Calculated properties

With HISS, we obtain for an O vacancy complexed with NH near the HfO2-Si(001) interface (0.3 Å into amorphous HfO2 from interface 1, the upper Si(001) face against HfO2) (remark: one site in one model; a metastable level in HSE06; the passivant doesn't stay bonded at the defect; its rebonding leaves an atom further out short of a bond; the same calculation in HSE06 missed its lab check) a thermodynamic transition level ε(-1/-2) relative to the Si valence band maximum of 0.64 eV.

With r²SCAN+rVV10, we obtain for the band of the antisymmetric Hf-N stretch of N bonded to two C and Hf (mixed with the rock of CH3 bonded to N; symmetric N-C stretch of CH3 bonded to N; one mode per cell) at the reacting site after the step S-H* + Hf(NMe2)4 → S-Hf(NMe2)3* + HNMe2 on Ge(100)-(2×1), with one SH and one H on each dimer, and every SH on the same side of the row (1.3 nm² cell) (remark: the product may have lower forms) a harmonic normal-mode frequency of 552 cm^-1 and a harmonic frequency with H replaced by D of 489 cm^-1.

With rev-vdW-DF2//r²SCAN+rVV10, we obtain for the etch step CF4(g) → CF3 (near the surface, with no covalent bond to it) + F (on 1 Ga) (CF4 breaking its C-F bond) on bare GaP(110) surface (A = 1.25 nm² per surface cell) (remark: not checked against measurements) a ΔE_ads before reaction (negative if bound) of -0.16 eV and a reaction energy ΔE for the same dissociation step (most stable product found relative to the isolated reactants, possibly bonded differently than in the equation) of -0.64 eV.

Calculations on the CH3C(CH2)CH3 adsorbate on the silicon-terminated (110) face of Mo3Si already covered by 14.8 additional silicon atoms per square nanometer (lateral cell area: 1.35 nm²) with rev-vdW-DF2 (remark: the surface itself rearranges; the layer rearranges into a higher form than its reference, and a lower one may exist; an adsorbed state may be short-lived; the layer has a lower arrangement that the search missed) yield a net charge of the adsorbed species by Bader analysis of -1.15 e, a work function change upon adsorption, ΔΦ of -0.42 eV and a highest harmonic vibrational frequency of the adsorbate of 2997 cm^-1.

With rev-vdW-DF2, we obtain for the band of the symmetric Rh-C stretch of CH3 bonded to three Rh (one mode per cell) at the reacting site after the step InMe3 → InMe2* + Me* on adsorbate-free Rh(111) (A_cell = 1.0 nm²) (remark: not checked against measurements; the product may have lower forms) a per-cell infrared absorption intensity for light polarized normal to the surface of 0.2 km/mol.

With DLPNO-CCSD(T)/CBS//B3LYP-D4 plus ωB97M-V/SMD solvation with no outer waters, we obtain for the reaction [GaI(H2O)5]²⁺(aq) + I⁻(aq) ⇌ [GaI2(H2O)4]⁺(aq) + H2O (remark: the same calculation in ωB97M-V/SMD missed its lab check; the method's mean absolute error on like measurements is 9.5 log units) a base-10 logarithm of the binding constant K at 25 °C of 2.9.

With HSE06 on r²SCAN+rVV10 geometries, we obtain for wurtzite Al0.75Sc0.25N co-doped with 4.17% C and 4.17% O on the anion sublattice (zero stress, single Al36Sc12C2N44O2 SQS, lowest-energy unconstrained switching path found, 48 f.u. reversed) (remark: not checked against measurements) a ferroelectric switching barrier of 60.8 meV per formula unit.

With r2SCAN meta-GGA, we obtain for Os_Si in dinickel silicide (space group Pnma) (remark: not checked against measurements) a dissolution energy of Os with elemental bulk Os and Si as reference states of 3.56 eV.

Calculations on the aqueous cleavage of the Ti-O bond of Ti(OH)3-OTi(OH)3 (a cluster model of TiO2) by HO2⁻ (keeping its O-O bond) (3 further explicit waters, etchant at 1 mol/L, a path on which the metal first binds the new group) with ωB97M-V/SMD//B3LYP-D4 (remark: this method missed its lab check; includes the metal's uptake of water; the metal may hold too few waters; forms with a further bridge, which can be much lower, were left out) yield a G(TS1) − G(separated reactants) for Ti–O formation at 25 °C of -30.6 kJ/mol, a relative Gibbs energy of intermediate 1 (bond intact, new group other than H2O on the metal center, 25 °C, separated reactants = 0) of -33.3 kJ/mol and a relative Gibbs energy of TS2 (hydrogen transfer, 25 °C, separated reactants as zero) of -29.4 kJ/mol.

Calculations on a 5-atom Mn cluster on a free monolayer of MoS2, with one top S in 16 missing (lowest form found, unreacted with the surface) with GGA-PBEsol (remark: the same calculation in r2SCAN+rVV10 missed its lab check; rests on an intact structure that is metastable against reacting with the surface) yield an Eb/n relative to isolated gas-phase atoms (positive = bound) of 3.09 eV.

With HISS, we obtain for the Al_Zn-Vac_Zn complex in IGZO (space group P2/m) (ordered cation arrangement, net magnetization 1 μB (q = 0), 0 μB (q = -1)) (remark: one charge is never the lowest (negative U); the carrier changes its orbital on the way; from an extrapolated curve; such barriers missed their lab check, and real ones can be far lower) a classical hole trapping barrier from configuration-coordinate potential energy curves, defect charge -1 before capture of 0.00 eV.

With r2SCAN meta-GGA, we obtain for titanium on a zirconium site at a coherent twin boundary on (111) passing through the cation plane in zirconium mononitride (space group Fm-3m) (remark: not checked against measurements) a segregation energy at the site closest to the fault plane (negative = bound) of 0.317 eV, an E_seg at the most stable site near the fault, negative for binding of 0.050 eV and a change in fault energy per 1% of sites, estimated for a dilute random solid solution of 4.0 mJ/m².

With rev-vdW-DF2//r²SCAN+rVV10, we obtain for the reaction Cr(CO)6 → Cr(CO)5* + CO (neutral ligand's displacement) on monoclinic HfO2(-111) with hydroxyl coverages of 2.3 OH/nm² (terminal) and 2.3 OH/nm² (bridging) (lateral cell area of 1.31 nm²) (remark: not checked against measurements; the barrier may be largely the molecule's release from another site) an apparent activation energy (TS relative to the separated reactants) of 0.94 eV and a ΔE‡_rev (adsorbed products) of 1.08 eV.

Calculations on the hexagonal La2O3(0001) surface, bare to begin with, after 0.8 O per nm² were each replaced by 2 F (A = 1.20 nm² per surface cell) with HSE06//r²SCAN+rVV10 yield a valence-band maximum (VBM) of the upper half-slab on the absolute vacuum scale of -6.33 eV and an E_CBM − E_vac for the slab's top half of -1.17 eV.

With transition-state theory on r²SCAN+rVV10 with RPBE's prefactor, we obtain for a single Ir adatom at a close-packed step of Ni(100) (remark: this method missed its lab check on barriers; the adatom is metastable, as it's lower once it enters or rearranges the surface; the prefactor is assumed, and may be tenfold off) a per-path rate constant for interlayer exchange down the step at 25 °C of 0.68 s⁻¹, a per-path rate constant for interlayer exchange down the step at 100 °C of 230 s⁻¹, a per-path rate constant for interlayer exchange down the step at 250 °C of 170000 s⁻¹ and a per-path rate constant for interlayer exchange down the step at 400 °C of 6.7e+06 s⁻¹.

Calculations on an O atom (bonded to 4 In; 3.42 Å from the defect) at an O vacancy holding one H (charge -1; as H on metal; the missing O was bonded to 3 In; nearest metals In at 1.7 Å, In at 1.9 Å, In at 2.2 Å, In at 3.3 Å and In at 3.7 Å) in glassy In2O3 with r2SCAN meta-GGA (remark: such values missed their lab check; a learned potential made the glass; the structure isn't a minimum in HSE06; it may ionize in a larger cell; metals trap two of the electrons, and in HSE06 such forms are almost never as stable as charge +1) yield a ¹⁷O C_Q of -1.26 MHz and a η (EFG) of 0.47.

Calculations on zirconium interstitial in hydrogenated silicon nitride glass (SiN:H), 20 at.% hydrogen (net charge 0, mean of per-cell minimum-energy sites) with HSE06 on r²SCAN geometries (remark: not checked against measurements; the glass is a bond-switching model; the guest binds to a flaw of the glass in some cells) yield a solution energy referenced to the isolated Zr atom of -6.29 eV.

With r2SCAN meta-GGA, we obtain for a near-interface interstitial H atom in the pseudomorphic In0.5Ga0.5P-on-GaAs(001) stack (0.4 Å into the GaAs from interface 1, bonded to 1 P at charge +1, bonded to 1 Ga at charge -1, Fermi level at the VBM of GaAs, against H2 molecules) (remark: one site in one model; its depth differs with its charge; not checked against measurements) a formation energy (q = -1) of 2.04 eV.

With rev-vdW-DF2, we obtain for an ordered monolayer of the thiol C2H6S (R-SH → RS* + ½ H2, R = ethyl) on bare NiAl(110) (3.46 molecules per nm², 2 per cell) (remark: this kind of calculation missed its lab check; such changes were mostly too negative) a work function change upon coating of -1.56 eV.

Calculations on titanium at the Σ5 (310)[001] symmetric tilt grain boundary in bcc tungsten (lowest-energy site, one solute atom per 0.79 nm²) with r2SCAN meta-GGA yield a smallest Ti-W spacing around the Ti solute of 2.56 Å, a net Bader charge of the Ti solute of 1.22 e and a Ti solute Voronoi volume of 17.1 Å3.

With HSE06 hybrid DFT, we obtain for N substituting for O near the a-Al2O3/a-InGaZn4O7 interface (5.2 Å from interface 1 in a-Al2O3, coordinated by 3 Al) (remark: one site in one model; a metastable level; this method missed its lab check; includes rebonding) a charge transition level above the a-InGaZn4O7 VBM for -1 → 0, at the fixed geometry of the initial charge state of 0.14 eV, a reorganisation energy released in charge state 0 after vertical charge transition from -1 of 1.90 eV and a ΔQ = (Σ mi ΔR_i²)^½ between charge states 0 and -1 of 4.7 amu^½ Å.

With r2SCAN meta-GGA, we obtain for an O atom (neighbours Ga at 1.85 Å (which has 4 O), Ga at 1.85 Å (5 O), Ga at 2.06 Å (4 O); 2.12 Å from the defect) at an O vacancy holding two H (charge 0; as two H on metals; the missing O was bonded to 3 Ga; nearest metals Ga at 1.6 Å, Ga at 2.0 Å, Ga at 2.1 Å, Ga at 3.0 Å and Ga at 3.6 Å) in glassy Ga2O3 (remark: not checked against measurements; a learned potential made the glass; with the core hole its sign may differ) an O 1s XPS binding energy shift (initial-state approximation) referenced to the mean of all O sites in the defect-free film of -0.06 eV and a defect-induced initial-state shift in the O 1s binding energy of the same atom of 0.49 eV.

With r2SCAN meta-GGA, we obtain for an O atom (bonded to 4 Zn; 2.51 Å from the defect) at an O vacancy holding one H (charge -1; as H on metal; the missing O was bonded to 2 In and 2 Zn; nearest metals In at 1.4 Å, In at 2.3 Å, Zn at 2.4 Å, Zn at 3.1 Å and Zn at 3.1 Å) in a-InGaZnO (In:Ga:Zn = 2:1:3) (remark: such values missed their lab check; a learned potential made the glass; it may ionize in a larger cell; metals trap two of the electrons, and in HSE06 such forms are almost never as stable as charge +1; the sign means little, as η is near 1) a ¹⁷O C_Q of -1.28 MHz and a η (EFG) of 0.97.

Calculations on the gas-phase ligand exchange Co(acac)2 + SiH2I2 → Co(acac)I + SiH2IOC(CH3)(CHC(CH3)(O)) (acac: acetylacetonate) with PW6B95-D3(BJ)//ωB97X-D3(BJ) (remark: not checked against measurements) yield a transition-state enthalpy (298 K, quartet, step 2 of 2) relative to infinitely separated reactants of 3.6 kJ/mol.

Calculations on an N atom (bonded to 2 C and Hf; one of 3 alike) of intact adsorbed Hf(NEtMe)4 on am-SiO2 with a surface F concentration of 4.1 at./nm² (0.69 nm⁻² coverage) with r²SCAN ΔSCF on r²SCAN+rVV10 geometries (remark: not checked against measurements; one small patch, and a learned potential made the glass; the surface is metastable, as it has a lower form) yield a N 1s core-level shift relative to N bonded to 2 C and one Hf in gas-phase Hf(NEtMe)4 of 0.61 eV, an initial-state contribution to the N 1s core-level shift relative to N bonded to 2 C and Hf in gas-phase Hf(NEtMe)4 of 1.16 eV and a N 1s final-state shift vs. N bonded to 2 C and Hf in TEMAHf vapor of -0.55 eV.

Calculations on an O atom (of a hydroxyl; neighbours Ga at 2.02 Å (which has 5 O), Ga at 2.04 Å (6 O), Ga at 2.23 Å (5 O); H at 0.969 Å; 0.97 Å from the defect) at interstitial H (charge -1; as a hydroxyl; nearest metals Ga at 2.4 Å, Ga at 2.5 Å, In at 2.6 Å, Ga at 2.7 Å and In at 2.9 Å) in a-InGaZnO (In:Ga:Zn = 2:3:1) with HSE06 ΔSCF on r²SCAN geometries (remark: a learned potential made the glass; it may ionize in a larger cell; metals trap two of the electrons, and in HSE06 such forms are almost never as stable as charge +1; without the cell's charged background, about 0.2 eV higher per unit of positive charge) yield an O 1s core-level shift (CLS) from the mean O binding energy in the pristine film of 1.32 eV.

With r2SCAN meta-GGA, we obtain for an O atom (bonded to 2 In and 2 Zn; 2.84 Å from the defect) at an O vacancy holding one H (charge +1; as H on metal; the missing O was bonded to 3 In and 1 Zn; nearest metals In at 2.1 Å, Zn at 2.4 Å, In at 2.6 Å, In at 2.7 Å and In at 3.0 Å) in amorphous indium-zinc oxide (2:1 In:Zn) (remark: not checked against measurements; a learned potential made the glass; includes a lasting rearrangement of the glass; without the cell's charged background, about 0.2 eV higher per unit of positive charge; with the core hole its sign may differ) an O 1s XPS binding energy shift (initial-state approximation) referenced to the mean of all O sites in the defect-free film of 0.16 eV and a defect-induced initial-state shift in the O 1s binding energy of the same atom of 0.16 eV.

Calculations on the reaction H2O(g) + CH3* → OH* + CH4(g) (exchange with a surface group; the molecule's H atom bonds to the surface group's C atom, and the rest of the molecule stays on the surface) at a surface In atom on otherwise clean InN(10-10) (a neighbouring N bears H, 1.61 nm² cell) with r²SCAN+rVV10 (remark: not checked against measurements) yield an adsorption energy of the reactant before it reacts (negative values mean binding) of -0.91 eV, an E(separated products) − E(separated reactants) of -0.77 eV, a reaction energy ΔE, separated reactants → adsorbed products (before desorption) of -1.05 eV and an E_des of the gaseous product of 0.28 eV.

Calculations on Se_O in trigonal yttrium oxyfluoride with DD-RSH-CAM (remark: a further charge may be stable) yield a most positive stable charge state of 6 e.

With RPBE//r²SCAN+rVV10, we obtain for the reaction Ba(py)2* + 2 F* → Ba vacancy + BaF2(py)2(g) (py = pyridine) at a top Ba atom (originally bonded to 7 F) on BaF2(111) (A = 1.48 nm² per surface cell) (remark: not checked against measurements; a state may be metastable) an energy to desorb the etch product of 3.20 eV.

Calculations on acetic acid adsorbed on GaAs(110), with one OH on each top Ga and one H on each top As (adsorbed without dissociation, 0.74/nm²) with r²SCAN+rVV10 (remark: the surface is metastable, as it has a lower form) yield a distortion energy of the surface on adsorption of 0.17 eV, a deformation energy of the adsorbate of 0.11 eV, an interaction energy between the distorted adsorbate and distorted surface of -1.24 eV and a non-local dispersion part of the adsorption energy of -0.23 eV.

With LAK on r²SCAN geometries, we obtain for an O atom (bonded to 3 Ga; 3.76 Å from the defect) at an O vacancy (charge +2; the missing O was bonded to 3 Ga; nearest metals Ga at 1.8 Å, Ga at 2.3 Å, Ga at 2.4 Å, Ga at 2.5 Å and In at 3.5 Å) in amorphous indium-gallium oxide (1:5 In:Ga) (remark: such values missed their lab check; a learned potential made the glass) a ¹⁷O C_Q of 4.95 MHz.